{"compound": "CH3 adsorbed on Al-terminated θ-CuAl2(001) precovered with 15.7 Al per nm²", "system": "supercell area of 1.46 nm²", "method": "rev-vdW-DF2", "minimum bond length from adsorbed-species carbon to surface aluminum [Å]": 1.98, "r(C–H) within the adsorbate [Å]": 1.10}